| compound | space group | case | theory | remark | result |
|---|---|---|---|---|---|
| amorphous Ta$_2$O$_5$ with a surface OH concentration of 4.7 per nm² | - | reaction O-H* + O-TiCl3* → (O)2TiCl2* + HCl (later ligand exchange; following O-H* + TiCl4 → O-TiCl3* + HCl; the grafted Ti is bonded to two O and one OH of the surface), 1.27 nm² surface cell | r2SCAN+rVV10 | this method missed its lab check on barriers; may be largely strain; one patch of a glass that a learned potential made | activation barrier 0.79 eV; reverse activation energy from the adsorbed products 0.39 eV |
| indium gallium oxide (amorphous, 1 In per 1 Ga) | - | O atom (bonded to 4 In at 2.12 to 2.21 Å), pristine structure from quench run 5 | LAK on r2SCAN geometries | such values missed their lab check; a learned potential made the glass | ¹⁷O NMR quadrupolar coupling parameter C_Q 1.49 MHz |
| reaction Ti(CH3)Cp2* → TiCp2* + CH3* on Si/Ti-terminated Ti5Si3(0001) | - | - | harmonic transition-state theory on optB88-vdW//rev-vdW-DF2 | the same calculation in rev-vdW-DF2 missed its lab check on barriers; the program warned about an electronic state | 300 °C reverse rate constant per site at unit coverages, log10(k/s⁻¹) 0.8 |
| Cu | Fm-3m | Co-Cl pair (Co on Cu's site and Cl on Cu's site), 108-site supercell, 4.39 Å apart, on lattice sites 4.37 Å apart, sharing 2 host neighbours | RPBE on rescaled r2SCAN geometries | the same calculation in r2SCAN missed its lab check on indium's pairs in Cu and Ag | E$_b$ (positive if bound) 0.034 eV |
| TaN | P-6m2 | cleavage through a sheet of C on N sites in the (10-10) plane, WC-type structure, 2.95 C per nm² or 1 per 4 primitive cells of the plane, neutral cell, cut between atomic planes 1.70 Å apart, with N outermost on one side and Ta on the other | PBEsol on rescaled r2SCAN geometries | not checked against measurements; may be of another magnetic state; the guest affects this cut only indirectly | rigid ΔW$_{sep}$ per C atom (doped minus pure crystal) -0.56 eV; peak cohesive stress in unrelaxed cleavage, approximated by the stress at r2SCAN's peak-stress opening 57.5 GPa; relative change in peak traction compared with the pure crystal, estimated at the r2SCAN peak opening -8.6 % |
| tetragonal zirconium orthosilicate | I4$_1$/amd, tetragonal | P at the Si position complexed with H in an interstitial position, charge 0, Cs symmetry, local vibrational mode: the 5th highest of 5, in a phonon gap | r2SCAN meta-GGA | its lab check passed, but had no case like this | harmonic wavenumber ν̃ 740 cm⁻¹ |
| alpha-Ga2O3 | R-3c | interstitial Ar | HSE06 hybrid DFT | - | nearest-neighbor Ar-Ga distance (charge state +2) 2.23 Å; nearest-neighbor Ar-O distance (charge state 0) 2.27 Å |
| indium zinc oxide (amorphous, 1 In per 2 Zn) | - | Zn atom (neighbours O at 1.90, 2.02 and 2.05 Å; H at 1.60 Å; nearest metal Zn at 2.92 Å; 1.6 Å from the defect) at interstitial H (charge -1; as H on metal; nearest metals Zn at 1.6 Å, In at 2.2 Å, Zn at 2.4 Å, In at 3.1 Å and Zn at 3.1 Å) | r2SCAN ΔSCF | not checked against measurements; a learned potential made the glass; usually not the lowest form at this charge; without the cell's charged background, about 0.2 eV higher per unit of positive charge | Zn 2p XPS binding energy shift vs. the mean over Zn atoms in the defect-free film -0.10 eV |
| the reaction Rh(acac)(cod)(g) + BH3(g) → Rh(s) + BH2OC(CH3)(CHC(CH3)(O))(g) + 19/20 CHCCHCHCCH(g) + 23/10 CH4(g) | - | acac: acetylacetonate, cod: 1,5-cyclooctadiene | rev-vdW-DF2 | this method missed its lab check, putting depositions too far uphill | reaction energy (electronic) 0.85 eV; Gibbs free energy change at 200 °C for gaseous reactants and products each at 1 bar -1.41 eV; Gibbs free energy change at 300 °C for gaseous reactants and products each at 1 bar -1.84 eV; Gibbs free energy change at 400 °C for gaseous reactants and products each at 1 bar -2.27 eV |
| cubic yttria | - | Al at the Y position complexed with N at the O position, charge -1, C1 symmetry, further mode above the host's phonon bands: the only one, largest on an O with 3 Y as neighbours | r2SCAN meta-GGA | - | harmonic wavenumber ν̃ 637 cm⁻¹ |
| c-boron nitride | - | Be at the B position complexed with Mg at the B position, charge -1, spin 1/2, about Cs symmetry, nucleus: Mg with 4 N at 1.82 to 1.85 Å, part of the defect, 1.85 Å from the atom with the most spin | PBEsol on HSE06 geometries | - | ²⁵Mg quadrupolar coupling constant C$_Q$ 10.5 MHz; Voronoi spin population of the atom 0.029 electrons |
| trigonal Pt$_2$Al$_3$ | P-3m1, trigonal | free-standing [10-10] nanowire (d = 1.03 nm), 38-atom Al$_{22}$Pt$_{16}$ repeat unit, axial transport at 300 K | r2SCAN meta-GGA | not checked against measurements | ballistic quantum conductance at ΔE$_F$ = -0.2 eV 4.44 G₀; ballistic quantum conductance at ΔE$_F$ = -0.1 eV 4.60 G₀; ballistic quantum conductance at ΔE$_F$ = +0.1 eV 4.82 G₀; ballistic quantum conductance at ΔE$_F$ = +0.2 eV 4.52 G₀ |
| unsupported (011) nanosheet comprising 12 cationic layers of orthorhombic Pca21-ZrO$_2$ | - | bare slab, polar direction along c | r2SCAN+rVV10 | not checked against measurements | ΔE$_{bulk}$ of the parent phase relative to the m-phase (P21/c) 34.8 meV per cation |
| TiSi2 | Fddd | free-standing 1.24 nm thick (010) film, with a the shortest axis and c the longest, 18 atomic layers, both faces Si-terminated and cut 0.72 Å above the next Ti layer, with 4.9 N atoms/nm² adsorbed in an ordered layer on the top face, 300 K, current along [100], by projection on atomic spheres | r2SCAN meta-GGA | partly reconstructed from the ideal cut | layer-resolved ballistic conductance fraction (layer 6 from the top, Si plane) 1.5 %; layer-resolved ballistic conductance fraction (layer 7 from the top, Si plane) 1.4 %; layer-resolved ballistic conductance fraction (layer 8 from the top, Ti plane) 10.9 %; layer-resolved ballistic conductance fraction (layer 9 from the top, Si plane) 1.5 %; layer-resolved ballistic conductance fraction (layer 10 from the top, Si plane) 1.3 %; layer-resolved ballistic conductance fraction (layer 11 from the top, Ti plane) 12.9 % |
| wurtzite aluminum nitride | - | Se at the N position, charge 0, spin 1/2, about Cs symmetry, nucleus: Al with 3 N at 1.88 to 1.89 Å, 1 Se at 2.36 Å and 2 Al at 2.62 to 2.64 Å, with the most spin | DD-PBE0 on HSE06 geometries | rough, as it's sensitive to the k-mesh | ²⁷Al C$_Q$ 3.73 MHz |
| monoclinic hafnia | P2$_1$/c, monoclinic | Pd at the Hf position, charge -3, spin 1/2, about C1 symmetry, nucleus: Hf with 7 O at 2.05 to 2.32 Å, 2.91 Å from the atom with the most spin | DD-PBE0 on HSE06 geometries | - | Voronoi spin population of the atom -0.004 electrons |
| the gas-phase protolysis Nb(CH3)3Cl2 + HCOOH → Nb(HCOO)(CH3)2Cl2 + CH4 | - | - | ωB97X-D3(BJ) | - | 298 K reaction entropy at 1 bar -41.3 J/(mol K); reaction zero-point energy change ΔE$_{ZPE}$ 4.1 kJ/mol |
| RuAl(110) with 1.0 F per nm² on its terrace | - | etch step *Ru + *F → RuF(g) (the Ru is an adatom, and takes F from the terrace), 1.00 nm² cell | r2SCAN+rVV10 | not checked against measurements; its electronic state is in doubt; r2SCAN+rVV10's magnetism here may be an artefact | energy of reaction to the adsorbed products, desorption energy not included -0.18 eV |
| silicon-I | - | Au substitutional complexed with Li in an interstitial position, charge +1, spin 3/2, about C3v symmetry, nucleus: Au with 4 Si at 2.42 to 2.47 Å and 1 Li at 2.47 Å, part of the defect and with the most spin | HSE06 hybrid DFT | transition-metal guests' couplings missed their lab check; the ground state is unsure; the orbital term is left out, and may be large | ¹⁹⁷Au isotropic hyperfine coupling constant -28.8 MHz; ¹⁹⁷Au anisotropic hyperfine coupling b (A$_∥$ = a + 2b) 0.52 MHz |
| O at an interstitial site in amorphous Ga-Zn oxide (Ga:Zn = 1:2 at. ratio) | - | site average | r2SCAN meta-GGA | a learned potential made the glass; not checked against measurements, and a related check on crystals missed | (0/-2) CTL above the VBM 0.43 eV |
| Ti–O bond cleavage in Ti(OH)$_3$-OTi(OH)$_3$ (a cluster model of TiO$_2$) by HF in aqueous solution | - | +1 explicit H₂O, etchant 1 mol/L, metal coordinates the incoming group first | r2SCAN-D4/SMD//B3LYP-D4 | this method missed its lab check; the change with temperature is unreliable; the metal has fewer neighbors than in many solids, so may react far more easily than its film; the metal may hold too few waters; ωB97M-V's barriers on metals are below measured ones; forms with a further bridge, which can be much lower, were left out | log10 of the reaction rate per bond in 1/s from the Eyring equation at 80 °C with 1 M etchant 3.2 |
| indium zinc oxide (amorphous, 1 In per 5 Zn) | - | O atom (bonded to 2 In and 2 Zn at 2.01 to 2.21 Å), pristine structure from quench run 4 | r2SCAN with semicore states | such values missed their lab check; a learned potential made the glass | ¹⁷O NMR quadrupolar coupling parameter C_Q 2.47 MHz |
| H-capped Si$_{0.5}$Ge$_{0.5}$(100)-(2×1) (one H per dimer atom) after uptake of 2.4 HCl per nm² | - | 1.23 nm² surface cell | RPBE//r2SCAN+rVV10 | a rebuilt layer, which a real surface needn't reach; one random arrangement of the alloy; r2SCAN+rVV10 missed its lab check on level shifts | modification-induced vacuum level shift, measured against the potential deep inside the slab 0.32 eV |
| HfSiO$_4$-covered Si(001) | - | O atom (bonded to 2 Si at 1.61 to 1.68 Å with an angle of 135°; 1.6 Å from the defect's centre; 0.1 Å into the Si from the interface) at a Si dangling bond (backed by two Si and one O) (charge +1; 1.0 Å into the Si from the interface) in a stack | HSE06 hybrid DFT | one small model of the interface | net charge on O from ground-state IAO population analysis -0.87 e |
| amorphous In-Ga-Zn-O (In:Ga:Zn = 1:3:6) | - | hydroxyl's O at interstitial H (charge +1) | r2SCAN meta-GGA | such values missed their lab check; a learned potential made the glass; some sites aren't minima in HSE06; some sites include a lasting rearrangement of the glass | mean absolute ¹⁷O NQCC (C_Q) of 31 oxygen sites 5.36 MHz; smallest absolute ¹⁷O quadrupole coupling constant C_Q among 31 sites 2.62 MHz; ¹⁷O NMR quadrupolar coupling magnitude abs(C_Q), highest of 31 sites 7.36 MHz; 1σ spread in the magnitude of C_Q(¹⁷O) across 31 sites 1.25 MHz; absolute value of C_Q(¹⁷O), averaged over the 7 sites with 1 Ga + 1 Zn coordination 6.09 MHz; absolute value of C_Q(¹⁷O), averaged over the 3 sites with 1 Ga + 2 Zn coordination 5.40 MHz |
| clean NiSi(010) slab (Miller indices referred to the Pnma cell with b shortest) | - | C atom (bonded to 3 C and O) of intact adsorbed tBuOH, 0.89 nm⁻² coverage | PBEsol ΔSCF on r2SCAN+rVV10 geometries | not checked against measurements; the thin slab distorts; the surface is metastable, as it has a lower form | core-level C 1s binding-energy shift (relative to C bonded to O and 3 C in gaseous tBuOH, after adding the adsorbate-free surface's work function) -0.23 eV |
| NiF$_2$ in its bulk form | P42/mnm | etch reaction NiF2(s) + 2 C2H6(g) → Ni(C2H5)2(g) + 2 HF(g) | rev-vdW-DF2//r2SCAN+rVV10 | only r2SCAN+rVV10 has a lab check's verdict | overall energy of reaction per atom etched 3.70 eV |
| initially bare TiN(100) slab with O in place of N at 5.6 per nm² | - | recoil ejection of TiO2 from the surface, 17.42 eV outward normal kick, whole TiO$_2$ moiety with shared ligands, anchored by 3 Ti-N and 8 O-Ti bonds, Ti 0.27 Å below the highest atom, 0.71 nm² cell, 0 K, 1 trajectory | r2SCAN molecular dynamics | - | potential energy gain after 8.35 fs 1.75 eV; potential energy gain after 17.23 fs 3.96 eV; potential energy gain after 26.5 fs 6.16 eV; potential energy gain after 36.37 fs 7.53 eV; potential energy gain after 50.58 fs 9.55 eV; potential energy gain after 63.08 fs 10.11 eV |
| an extra Ni atom in hydrogenated amorphous silicon carbonitride (SiCN:H) with 21% H | - | mean over cells' lowest sites | HSE06 on r2SCAN geometries | not checked against measurements; the glass is a bond-switching model; the guest binds to a flaw of the glass in some cells | (+2/+1) CTL above the VBM 1.18 eV; (+1/0) CTL above the VBM 1.40 eV; (0/-1) CTL above the VBM 2.29 eV |
| interstitial Co in amorphous MgAl$_2$O$_4$ | - | defect charge +1, ensemble average over cells | PBEsol on r2SCAN geometries | not checked against measurements; a learned potential made the glass | activation barrier for moving 10 Å from the ground-state site 1.65 eV |
| hexagonal molybdenum phosphide | P-6m2, hexagonal | freestanding 1.13 nm (11-20) film, 7 atomic layers thick, top surface covered by an ordered hydrogen overlayer at 5.6 atoms nm⁻², T = 300 K, current ∥ [1-100] | PBEsol on rescaled r2SCAN geometries | not checked against measurements; functionals differ widely on its moments; for the clean film: very sensitive to the Fermi level | ballistic conductance ratio G/G$_{clean}$ (same crystallographic direction) 1.14 |
| Ge dangling bond bonded to two O atoms and one Ge atom near the interface between GeO$_2$ and Ge(001) in model 2 | - | 1.1 Å into the amorphous GeO2 from interface 1, total charge 0, reaction: Ge• + NH3 → Ge-NH2 + H | HISS + transition-state theory with a kT/h prefactor | one path at one site in one model; the bonds that change differ from those named; the released atom ends up bonded, not free; a carrier stays in the bands, so the reacting atoms have another charge; not checked against measurements | lg(k$_f$/s⁻¹), ZPE-corrected, at 125 °C -5.7; lg(k$_f$/s⁻¹), ZPE-corrected, at 400 °C 2.1; decadic logarithm of the ZPVE-corrected rate constant of the reverse reaction in s⁻¹ at 125 °C 0.1; decadic logarithm of the ZPVE-corrected rate constant of the reverse reaction in s⁻¹ at 400 °C 5.6 |